interstitial H near the Al₂O₃/Al₀.₂₅Ga₀.₇₅N(0001) interface, 4.6 Å into the Al0.25Ga0.75N from interface 1, the Ga face, (0001), of Al0.25Ga0.75N against Al2O3, bonded to 1 N at charge +1, bonded to 1 Al + 2 Ga at charge -1
functional: HSE06 hybrid DFT
remark: one site in one model; a metastable level; the H stays a proton, with its electrons on the stack's own atoms; its depth differs with its charge; this method missed its lab check
ε(0/-1) − E_VBM, Al₀.₂₅Ga₀.₇₅N: 2.10 eV
trap level (0/-1) below EC of Al₀.₂₅Ga₀.₇₅N: 1.62 eV
Fermi level above the amorphous Al₂O₃ VBM at which charge states 0 and -1 have equal formation energy: 2.31 eV
thermodynamic transition level (0/-1), energy below the conduction band minimum of amorphous Al₂O₃: 3.13 eV

N vacancy in the near-interface region of Si₃N₄ on polar-face Al₀.₂₅Ga₀.₇₅N, 0.8 Å into the Al0.25Ga0.75N from interface 2, the N face, (000-1), of Al0.25Ga0.75N against Si3N4, at a site bonded to 3 Ga + 1 Si
functional: r2SCAN meta-GGA
remark: one site in one model; a metastable level in HSE06; the same calculation in HSE06 missed its lab check
ε(+3/+2) − E_VBM, Al₀.₂₅Ga₀.₇₅N: 0.39 eV